Simulation summary

thermal ALD of Ir on Ir(111) using sequential pulses of Ir(EtCp)(CHD), NH3 and H2, doses: 10 Pa for 2 s then 100 Pa for 10 s then 100 Pa for 10 s, with 5 s purges, chd: 1,3-cyclohexadiene by a mean-field microkinetic model on RPBE//rev-vdW-DF2 (worse than guessing on published processes) (remark: this model missed its lab check; the model has no sink for the precursor's carbon, so any that stays limits growth; no growth of Ir; that may be false, as this functional puts deposition too far uphill) -> net Ir atom uptake per ALD cycle at 100 °C 0.00 atoms/nm², net Ir atom uptake per ALD cycle at 200 °C 0.00 atoms/nm², net Ir atom uptake per ALD cycle at 300 °C 0.00 atoms/nm², net Ir atom uptake per ALD cycle at 400 °C 0.00 atoms/nm²